Q: What does PBE0 give for Al on Hf's site next to interstitial F in monoclinic HfO2 [P21/c] (remark: Al_Hf–F_i(0) can rearrange into a lower defect; Al_Hf–F_i can rearrange into a lower defect; the host may rearrange around F_i(0); F_i can rearrange into a lower defect)?
A: The E_bind ((Al_{Hf}–Fᵢ) (q = 0) from Al_{Hf} (q = 0) + Fᵢ (q = 0), positive means attraction) is 2.13 eV.